First-principles data

[r2SCAN] Ruddlesden-Popper distrontium titanate (I4/mmm, #139), (101)-oriented surface, outermost layer a half-occupied layer of O, subsurface Sr: surface energy σ = 1.16 J/m²